Computed values

crystal	symmetry	case	functional	remark	result	experiment
ZrTe	P-6m2	-	rev-vdW-DF2	without LO-TO splitting	highest-frequency Γ mode without LO–TO splitting 204 1/cm	-
RbVI3	P63/mmc	-	LDA+U	not the ground state	max. atomic spin moment m_s 2.685 μ_B	ordered moment = 1.4 μB (for V, extrapolated to 0 K)
rhombohedral Sn₂PbSrO₆	R3	-	HLE17	-	electron effective mass 0.69 mₑ	-
rhombohedral Al₂AgNi	R3m	-	PET-OMat-S (machine-learned potential)	without LO-TO splitting	highest-frequency Γ mode without LO–TO splitting 345 1/cm	-
tetragonal SnRhBaGe₂	I4mm	same cell size and shape as BaNiSnGe₂	AM05	-	theoretical band gap E_g 0.00 eV	-
orthorhombic AgYSSe	Cmm2	+2.25% axial strain in the [010] direction	r2SCAN+D3(BJ)-ATM	-	theoretical band gap E_g 1.26 eV	-
orthorhombic GaRu₃NbTi	Amm2	-	hybrid DFT (HSE06)	-	atomic volume 14.4 Å3/atom	-
CsNaAg2Se2	P-3m1	-	MS-PBEl	doubtful: the gap is so narrow that the bands may be inverted	m_h* (harmonic average over directions) 0.106 mₑ	-
monoclinic HfCd₂O₄	C2/m	-	MACE-MPA-0+D3(BJ) (machine-learned potential)	-	atomic volume 13.5 Å3/atom	-
tetragonal B₅N₄P	I4̄	+2.4% axial strain in the [001] direction	TASK	-	theoretical smallest valence-to-conduction band gap at the same k-point 4.170 eV	-
monoclinic Ga₄AlSb₂As₃	Cm	-	DFT (PBEsol)	-	atomic volume 24.9 Å3/atom	-
monoclinic HfCu₂Ba₂S₅	C2/m	-	DFT (PBEsol)	-	Voigt–Reuss–Hill shear modulus 34.67 GPa; Hill Young's modulus E_H 87.82 GPa; Poisson's ratio from the Hill-averaged bulk and shear moduli 0.266; aggregate compressional wave velocity V_P 4.336 km/s; transverse wave speed c_T in a polycrystalline solid 2.447 km/s; Debye temperature from elastic constants 292.6 K	-